DFT results

| crystal | symmetry | functional | result | observed |
|---|---|---|---|---|
| CsHg2Se3 | C2 | r²SCAN+rVV10 | net magnetic moment μ 0.0 μB per atom | - |
| LiBF4 | Cmcm | PBE | ΔE_f -3.0 eV per atom | LiBF4 (P3121): formation enthalpy = -1838.4 kJ/mol, or -3.1756 eV/atom (298 K) |